Calculations on a nitrogen atom occupying an oxygen lattice site (NO) in trigonal La9Al3O2 (No. 164) (site fraction 1/4) with SevenNet-0 (machine-learned potential) yield a substitution energy E_sub of 2.73 eV.

Calculations on triclinic PtTeSe3S (No. 1) with HSE06 (remark: doubtful: it includes the strain energy of another functional's geometry) yield an enthalpy of mixing ΔH_mix from the C2/m end members PtTeSe4 and PtTeS4 of 1.184 meV/atom.

With M06-SX, we obtain for monoclinic CsRb3RhO4 (No. 8) a net spin moment of 0.33 μB/atom.

Calculations on the (010) surface of Tl3SeF (P21/m) (8.5 Å film) with AM05 yield a VBM depth below vacuum of 4.15 eV.

Calculations on the (001) surface of RhAu8 (I4/mmm) (6.1 Å film) with r2SCAN yield a density of states N(E) averaged over approximately EF ± 0.2 eV of 0.550 states/eV per atom.

With HSE06, we obtain for a (100)-oriented tetragonal BaFeP surface (No. 129) (9.5 Å thick film) a density of states N(E) averaged over approximately EF ± 0.2 eV of 0.557 states/eV per atom.

With r2SCAN, we obtain for cubic Fr2KAlCl6 (No. 225) an a of 10.70 Å.

Calculations on the (110) surface of Rb2IrO2F4 (C2/m) (15.5 Å film) with PBEsol yield a density of states N(E) averaged over approximately EF ± 0.2 eV of 0.559 states/eV per atom, a spin polarisation near the Fermi level of 98.85 % and a maximum site-projected spin moment of 0.346 μB.

With r2SCAN, we obtain for monoclinic RbKGa2H2 (No. 8) an enthalpy of mixing ΔH_mix from the R-3m end members KGaH and RbGaH of 2.983 meV/atom.

With r2SCAN, we obtain for a neutral N vacancy (site 8 of 8) in In6GaAlN8 (Pm) (32-atom cell) an average outward displacement of the defect's nearest neighbors of -0.071 Å and a maximum host-atom displacement of 0.096 Å.

Calculations on a (001)-oriented tetragonal FeCu8 surface (No. 139) (3.5 Å thick film) with r2SCAN (remark: not the ground state) yield a spin polarisation near the Fermi level of -12.99 % and a maximum site-projected spin moment of 3.216 μB.

With r2SCAN, we obtain for tetragonal BaSr2Fe2O6 (No. 139) (remark: not the ground state) a volume of 14.4 Å³ per atom.

With r2SCAN, we obtain for tetragonal Sr2MoWO8 (No. 119) a volume of 16.9 Å³ per atom.

Calculations on a neutral Sn vacancy (next to 6 Te) in Pb4Sn2S3Te3 (P3m1) (48-atom cell, from the pure elements) with HSE06 (remark: doubtful: it includes the strain energy of another functional's geometry) yield a formation enthalpy of 1.35 eV.

With r2SCAN, we obtain for a neutral silicon antisite on the manganese site (SiMn) (next to 11 Mn and 1 Si) in tetragonal Mn8Si (No. 139) (cell size N_atoms = 27) (remark: doubtful) an average outward displacement of the defect's nearest neighbors of 0.023 Å and a maximum host-atom displacement of 0.080 Å.

With HSE12, we obtain for the (100) surface of Cd3Zn3S4Se2 (C2) (12.1 Å film) an electron affinity χ of 3.70 eV.